First-principles data

Task: estimate the r²SCAN+rVV10 result for the reaction Hf(NMe2)4 → C8H23HfN4* + H* (by C-H scission; Hf(NMe2)4 = tetrakis(dimethylamido)hafnium) at a full inhibitor layer of 1,3-dimethylimidazol-2-ylidene (bound by IMe → C5H7N2* + ½ H2; 3.4 per nm²), less one molecule per cell, on bare copper(111) (1.48 nm² supercell) (remark: not checked against measurements; from a constrained structure, not a true saddle; its electronic state is in doubt; the inhibitors move aside, over an unknown barrier).
Answer: transition-state energy referenced to the reactants at infinite separation 0.42 eV and ΔE‡ (from the adsorbed state) 1.50 eV

Task: estimate the rev-vdW-DF2 on r²SCAN+rVV10 geometries result for the reaction Si-H + H2O → Si-OH + H2 of one molecule with one Si-H bond in amorphous Si₄₆N₃₂C₂₆H₂₈ (SiCN:H, [H] = 21 at.%) (one representative scissile bond of 1.46 Å, first coordination shells: 1 H and 3 N around the attacked Si, 1 Si around the leaving H) (remark: barely checked against measurements; the glass is a bond-switching model; this glass's gap and easiest reactions may be those of defects; probably about 0.2 eV too low, to judge by coupled cluster on molecules).
Answer: barrier height ΔE‡ relative to the infinitely separated molecule and glass 1.71 eV

Q: What does ωB97M-V//r²SCAN+rVV10 give for the reaction [C5HF6O2]* + HfCl4 → Cl* + [C5HF6O2]HfCl3 at a full inhibitor layer of hexafluoroacetylacetone (enol) (bound by Hhfac + NH2* → C5HO2F6* + NH3; 1.7 per nm²), less one molecule per cell, on amorphous Si3N4 with 4.3 NH2 and 4.3 NH per nm² (1.16 nm² cell) (remark: not checked against measurements; from a constrained structure, not a true saddle; its edge-sharing tetrahedra may be unusually reactive; one patch of a glass that a learned potential made; other bonds change too; the slab has a lower form)?
A: The transition-state energy referenced to the reactants at infinite separation is 0.11 eV and the ΔE‡ (from the adsorbed state) is 2.20 eV.

Q: What does r²SCAN+rVV10 give for the reaction SiMe2(NMe2)2 → SiMe2(NMe2)* + NMe2* (SiMe2(NMe2)2 = bis(dimethylamino)dimethylsilane) on amorphous MoO3 with 4.1 OH per nm² (a model of molybdenum's native oxide) (1.46 nm² cell) (remark: this method missed its lab check on barriers; a structure isn't fully relaxed; one patch of a glass that a learned potential made)?
A: The transition-state energy referenced to the reactants at infinite separation is -0.08 eV.

Q: What does rev-vdW-DF2//r²SCAN+rVV10 give for the reaction Ru(tmm)(CO)3 → C7H5O3Ru* + H* (by C-H scission; Ru(tmm)(CO)3 = tricarbonyl(trimethylenemethane)ruthenium) at a full inhibitor layer of ethanol (bound by EtOH → C2H5O* + ½ H2; 6.7 per nm²) on bare tungsten(110) (1.48 nm² supercell) (remark: not checked against measurements; the inhibitors move aside, over an unknown barrier; the top may be a constrained point on the way into the layer)?
A: The transition-state energy referenced to the reactants at infinite separation is 3.60 eV and the change in transition-state energy on inhibition, inhibited minus uninhibited, most favourable site on each surface is 8.60 eV.

Q: What does rev-vdW-DF2//r²SCAN+rVV10 give for the reaction Ru(EtCp)2 → C14H17Ru* + H* (by C-H scission; Ru(EtCp)2 = bis(ethylcyclopentadienyl)ruthenium) at a full inhibitor layer of ethanethiol (bound by EtSH → C2H5S* + ½ H2; 6.3 per nm²) on bare ruthenium(0001) (1.57 nm² supercell) (remark: not checked against measurements; a higher saddle may lie on the way; an unconfirmed saddle)?
A: The transition-state energy referenced to the reactants at infinite separation is 2.43 eV, the ΔE‡ (from the adsorbed state) is 3.02 eV and the change in transition-state energy on inhibition, inhibited minus uninhibited, most favourable site on each surface is 4.27 eV.

Task: estimate the optB88-vdW//r²SCAN+rVV10 result for the reaction Mo(cht)(CO)3 → Mo(cht)(CO)2* + CO* (Mo(cht)(CO)3 = tricarbonyl(cycloheptatriene)molybdenum) on pristine (100) surface of TiN (1.16 nm² supercell) (remark: r2SCAN+rVV10 missed its lab check on barriers).
Answer: transition-state energy referenced to the reactants at infinite separation -0.85 eV

Task: estimate the r²SCAN+rVV10 result for the reaction Si-C + H2O → Si-OH + H-C of one molecule with one Si-C bond in amorphous SiOC (9 at.% C, no H, modeled as Si₄₂C₁₀O₆₄) (one representative site: d(Si–C) = 1.89 Å, attacked Si neighbors 3 O + 1 C, leaving C neighbors 4 Si, ∠Si–C–Si = 107°, 114°, 117° from this bond) (remark: barely checked against measurements; the glass is a bond-switching model; probably about 0.2 eV too low, to judge by coupled cluster on molecules).
Answer: barrier height ΔE‡ relative to the infinitely separated molecule and glass 2.37 eV and activation energy relative to the molecule's lowest-energy state next to the bond 2.57 eV

Q: What does rev-vdW-DF2//r²SCAN+rVV10 give for the reaction O-[C4H12NSi]* + Ru(EtCp)2 → O-Ru(EtCp)* + [C4H12NSi]EtCp (Ru(EtCp)2 = bis(ethylcyclopentadienyl)ruthenium) at a full inhibitor layer of bis(dimethylamino)dimethylsilane (bound by SiMe2(NMe2)2 + H* → SiC4H12N* + C2H7N; 3.1 per nm²) on OH-terminated amorphous Ta₂O₅ (4.7 OH nm⁻²) (1.27 nm² supercell) (remark: not checked against measurements; from a constrained structure, not a true saddle; one patch of a glass that a learned potential made; the slab has a lower form)?
A: The transition-state energy referenced to the reactants at infinite separation is 5.35 eV and the ΔE‡ (from the adsorbed state) is 5.89 eV.

Q: What does ωB97M-V//r²SCAN+rVV10 give for the reaction O-H* + HfCp2Cl2 → O-Hf(C5H5)Cl2* + CpH (HfCp2Cl2 = dichlorobis(cyclopentadienyl)hafnium) on hydroxylated (1̄11) surface of monoclinic ZrO₂, with 4.5 bridging OH groups per nm² (1.33 nm² supercell) (remark: r2SCAN+rVV10 missed its lab check on barriers; a higher saddle may lie on the way; a lower path may exist; other bonds change too)?
A: The transition-state energy referenced to the reactants at infinite separation is -0.32 eV and the largest barrier from any local minimum along the path is 1.64 eV.

Task: estimate the ωB97M-V//r²SCAN+rVV10 result for the reaction Hf(NEtMe)4 → HfC12H32N4(H)* (in which the surface's O-H bond parts, with what it took from the surface in brackets; Hf(NEtMe)4 = tetrakis(ethylmethylamido)hafnium) at a full inhibitor layer of trimethoxy(propyl)silane (bound by Si(nPr)(OMe)3 + H* → SiC5H13O2* + CH4O; 2.5 per nm²) on OH-terminated amorphous HfO₂ (6.7 OH nm⁻²) (1.19 nm² supercell) (remark: not checked against measurements; an unconfirmed saddle; one patch of a glass that a learned potential made).
Answer: transition-state energy referenced to the reactants at infinite separation 1.07 eV, ΔE‡ (from the adsorbed state) 1.91 eV and change in transition-state energy on inhibition, inhibited minus uninhibited, most favourable site on each surface 2.72 eV

Task: estimate the r²SCAN+rVV10 result for the reaction O-H* + Ta(NMe2)5 → O-Ta(NMe2)4* + HNMe2 (Ta(NMe2)5 = pentakis(dimethylamido)tantalum) at a full inhibitor layer of bis(dimethylamino)dimethylsilane (bound by SiMe2(NMe2)2 + H* → SiC4H12N* + C2H7N; 2.1 per nm²) on OH-terminated amorphous SiO₂ (4.1 OH nm⁻²) (1.45 nm² supercell) (remark: not checked against measurements; an unconfirmed saddle; one patch of a glass that a learned potential made; the slab has a lower form).
Answer: transition-state energy referenced to the reactants at infinite separation 0.29 eV, ΔE‡ (from the adsorbed state) 1.10 eV and change in transition-state energy on inhibition, inhibited minus uninhibited, most favourable site on each surface 1.51 eV

Q: What does r²SCAN+rVV10 give for the reaction O-H* + Si2H6 → O-SiH2(SiH3)* + H2 on OH-terminated amorphous Al₂O₃ (7.2 OH nm⁻²) (1.11 nm² supercell) (remark: this method missed its lab check on barriers; one patch of a glass that a learned potential made; the slab has a lower form)?
A: The transition-state energy referenced to the reactants at infinite separation is 0.39 eV.

Task: estimate the RPBE//r²SCAN+rVV10 result for the ligand transfer F* + NbCl5 → Cl* + NbFCl4, which hands Cl to a top Zn atom (originally bonded to 4 F and 1 O) on fluorinated wurtzite ZnO(101̄0) with 11.9 F/nm² (1.34 nm² surface cell) (remark: r2SCAN+rVV10 missed its lab check on barriers; a higher saddle may lie on the way; a lower path may exist; much of the barrier may be the way back from a partly reacted state; the surface is metastable, as it has a lower form).
Answer: energy of the TS referenced to the separated reactants 0.06 eV, E_a,rev (from the adsorbed products) 0.11 eV and overall activation energy with desorption included, taken as the largest climb from any state to a later one 0.10 eV

Task: estimate the ωB97M-V//r²SCAN+rVV10 with a CCSD(T) cluster correction result for the reaction Si-H* + Si2H6 → Si-SiH3* + SiH4 on H-terminated Si(110) (one H per top-layer Si atom) (1.25 nm² supercell) (remark: r2SCAN+rVV10 missed its lab check on barriers).
Answer: transition-state energy referenced to the reactants at infinite separation 2.45 eV

Task: estimate the r²SCAN+rVV10 result for the reaction [C4H9S]* + TaCl5 → Cl* + [C4H9S]TaCl4* at a full inhibitor layer of butanethiol (bound by BuSH → C4H9S* + ½ H2; 5.9 per nm²), less one molecule per cell, on bare molybdenum(110) (1.54 nm² supercell) (remark: not checked against measurements; the top may be a constrained point on the way into the layer).
Answer: transition-state energy referenced to the reactants at infinite separation 0.37 eV

Task: estimate the rev-vdW-DF2 on r²SCAN+rVV10 geometries result for the reaction Si-O + H2O → Si-OH + H-O of one molecule with one Si-O bond in fluorine-doped silicate glass (SiOF) with 7 at% F (Si₃₆F₈O₆₈ supercell) (for one representative 1.62 Å Si–O bond, attacked Si coordinated by 4 O, leaving O by 2 Si, Si–O–Si angle 150°) (remark: barely checked against measurements; the glass is a bond-switching model; probably about 0.2 eV too low, to judge by coupled cluster on molecules).
Answer: barrier height ΔE‡ relative to the infinitely separated molecule and glass 1.31 eV and activation energy relative to the molecule's lowest-energy state next to the bond 1.73 eV

Task: estimate the rev-vdW-DF2 on r²SCAN+rVV10 geometries result for the reaction Si-N + HBr → Si-Br + H-N of one molecule with one Si-N bond in hydrogenated amorphous silicon carbonitride (SiCN:H) with 39% H (modelled as Si36N22C28H54) (at one 1.77 Å bond picked for a low transition state, with the attacked Si bonded to 1 H, 1 N and 2 C, and the leaving N to 1 H and 2 Si at angles of 114° and 121° to the bond) (remark: barely checked against measurements; the glass is a bond-switching model; probably about 0.2 eV too low, to judge by coupled cluster on molecules; the highest of 2 saddles).
Answer: barrier height ΔE‡ relative to the infinitely separated molecule and glass -0.13 eV and activation energy relative to the molecule's lowest-energy state next to the bond 0.30 eV

Task: estimate the PBE0-D3(BJ) on r²SCAN+rVV10 geometries result for the reaction Si-O + H2O → Si-OH + H-O of one molecule with one Si-O bond in Si₃₂C₁₆O₄₈H₃₂ supercell representing OSG (SiCOH) with one CH₂ bridge per three oxygen bridges (avg. over 3 typical bond sites) (remark: barely checked against measurements; the glass is a bond-switching model; probably about 0.2 eV too low, to judge by coupled cluster on molecules).
Answer: barrier height ΔE‡ relative to the infinitely separated molecule and glass 1.51 eV and activation energy relative to the molecule's lowest-energy state next to the bond 1.99 eV

Q: What does rev-vdW-DF2//r²SCAN+rVV10 give for the reaction [C2H3O2]* + HfCl4 → Cl* + [C2H3O2]HfCl3* at a full inhibitor layer of acetic acid (bound by AcOH → C2H3O2* + ½ H2; 6.8 per nm²) on bare cobalt(0001) (1.47 nm² supercell) (remark: not checked against measurements; the top may be a constrained point on the way into the layer)?
A: The transition-state energy referenced to the reactants at infinite separation is -0.49 eV.